r2SCAN+rVV10 run on Fm-3m Fe3Al(110) grown on Fd-3m MgAl2O4(110) finished: closest atomic contact across the interface = 2.02 angstrom, interface dipole barrier = 1.24 eV
r2SCAN+rVV10 run on P63/m Nb3Se4(11-20) grown on C2/m ZnV2O6(10-1) finished: closest atomic contact across the interface = 2.02 angstrom, interface dipole barrier = -0.84 eV
r2SCAN+rVV10 run on R-3m Bi4Se3(0001) grown on Fm-3m MgO(100) finished: closest atomic contact across the interface = 3.42 angstrom, interface dipole barrier = 0.48 eV
r2SCAN+rVV10 run on I4/mmm TiH2(101) grown on P63mc MgTe(11-20) finished: closest atomic contact across the interface = 2.00 angstrom, interface dipole barrier = -0.13 eV